According to PW91, CoNiB2 [Pmn21] has a density of states within about 0.2 eV of the Fermi level of 0.464 states/eV per atom. At the PBE+U level, MnAg₄SeO₆ [C2/c, monoclinic] shows an energy of formation of -0.84 eV per atom.